First-principles data

Within r2SCAN, missing O atom near the interface of amorphous Al$_2$O$_3$ with amorphous InGaZn$_4$O$_7$ (interface 2, depth 2.1 Å into a-Al$_2$O$_3$, 3 aluminum neighbors) (remark: one site in one model; a metastable level in HSE06; not converged with the cell's size; the same calculation in HSE06 missed its lab check) is found to have a thermodynamic transition level ε(+1/0) relative to the valence band maximum of amorphous InGaZn$_4$O$_7$ of 1.32 eV.
missing O atom near the interface of amorphous HfO$_2$ with amorphous InGaZn$_4$O$_7$ (interface 2, depth 5.5 Å into a-HfO$_2$, 4 hafnium neighbors) was studied in HISS (remark: one site in one model; one charge is only metastable; a nearby site is lower; a lower state of another sort isn't counted; not converged with the cell's size; a lower structure may be missing; the same calculation in HSE06 missed its lab check), where its thermodynamic transition level ε(+2/0) relative to the valence band maximum of amorphous InGaZn$_4$O$_7$ equals 4.54 eV.